Simulation summary

Formula, Space group, Case, Theory, Remark, Result, experiment
Al2Ga2Sb3As(11-20) slab, "R3m, #160", 10.8 Å thick film, rev-vdW-DF2, doubtful: it includes the strain energy of another functional's geometry, surface formation energy 0.61 J/m^2, -
Ta2Te2SeS, "P3m1, #156", -, PBE+D3(BJ), -, formation energy from the elements -0.62 eV per atom, -
K2PtC2, P-3m1, "(11-20) surface, 10.2 Å film", vdW-DF-C09, -, valence band maximum below the vacuum level 2.08 eV, -
Sb4Se3Te3, "Pm, #6", -, GLLB-SC, -, mh* (harmonic average over directions) 0.084 m_0, -
Sr3Cd2InAl6Sb3, P31m, -, DFT (PBEsol), -, volume per atom 27.2 Å³ per atom, -
wurtzite aluminum monophosphide(10-10) slab, "P63mc, #186", 16.8 Å thick film, LAK, doubtful: it includes the strain energy of another functional's geometry, surface formation energy 0.97 J/m^2, -
AlSc3N4(11-20) slab, "R-3m, #166", 7.8 Å thick film, r2SCAN meta-GGA, -, CBM depth below vacuum 2.90 eV, -
ZnCdS2(11-20) slab, "R3m, #160", 7.9 Å thick film, DFT-LDA, doubtful: it includes the strain energy of another functional's geometry, surface formation energy 0.60 J/m^2, -
MgCdZn2O4, P3m1, "(11-20) surface, 5.0 Å film", PBE+D3, -, CBM depth below vacuum 3.75 eV, -
IrRu(11-20) slab, "P-6m2, #187", 4.1 Å thick film, DFT (PBEsol), -, DOS within ~0.2 eV of EF 1.808 states/eV per atom, -
InScSi2O7, "C2, #5", "Ga_Si defect, 1 of 6 replaced", DFT (PBE), -, total spin moment per cell 1 Bohr magnetons; maximum atom-resolved spin moment 0.361 Bohr magnetons, -
Sn3Y(111) slab, "Pm-3m, #221", 5.3 Å thick film, DFT (PBEsol), -, calculated bandgap 0.00 eV, -
Ta, Im-3m, "(110) surface, 14.1 Å film", r2SCAN meta-GGA, doubtful: it includes the strain energy of another functional's geometry, surface formation energy 2.53 J/m^2, "Ta (bcc, Im-3m): mean surface energy 2.8 J/m²"
Al2AsSb, "R3m, #160", -, PET-OMat-S+D3(BJ) (machine-learned potential), -, formation energy from the elements -0.20 eV per atom, -
W2TaN3, "P-6m2, #187", -, r2SCAN+SOC, doubtful: it includes the strain energy of another functional's geometry, formation energy from the elements -0.51 eV per atom, -
dibarium nitride(11-20) slab, "R-3m, #166", 9.8 Å thick film, DFT (PBEsol), -, electron work function 2.18 eV, -